r2SCAN+U run on O4ScU [P21/c] finished: shear modulus = 70.4 GPa, modulus of elasticity in tension = 185 GPa, Poisson ratio = 0.31, ρ = 7.03 g/cm³, inverse volume compressibility = 155 GPa, elastic anisotropy index Aᵁ = 2.1
r²SCAN run on Al3Ni2Zr [P6/mmm] finished: shear modulus = 100 GPa, modulus of elasticity in tension = 245 GPa, Poisson ratio = 0.22, ρ = 5.50 g/cm³, inverse volume compressibility = 148 GPa, elastic anisotropy index Aᵁ = 0.06
r²SCAN run on In2LaNi2 [C2/m] finished: shear modulus = 31.9 GPa, modulus of elasticity in tension = 84.9 GPa, Poisson ratio = 0.33, ρ = 7.86 g/cm³, inverse volume compressibility = 82.6 GPa, elastic anisotropy index Aᵁ = 0.72
r²SCAN run on CoMoTaTi [F-43m] finished: shear modulus = 97.6 GPa, modulus of elasticity in tension = 251 GPa, Poisson ratio = 0.29, ρ = 10.7 g/cm³, inverse volume compressibility = 197 GPa, elastic anisotropy index Aᵁ = 0.15